DFT results

[r²SCAN+U] monoclinic Rb3NiO2(O2)2 (space group C2/c, no. 15): max. atomic moment = 0.78 Bohr magnetons, saturation magnetic polarisation Js = 0.17 T, energy gain of the FM state over the most stable alternative spin configuration = 180 meV per magnetic atom